Calculated properties

## La4O4S3 (Amm2)
DFT-HSE06 results
electronic permittivity: 5.00
refractive index: 2.24
birefringence: 0.325
reflectance below the gap: 0.146
electronic polarisability: 30.1 Å³ per formula unit

## HoSeF (Pnma)
DFT-r2SCAN results
electronic permittivity: 4.75
ionic permittivity: 7.73
refractive index: 2.18
birefringence: 0.211
reflectance below the gap: 0.138
electronic polarisability: 8.36 Å³ per formula unit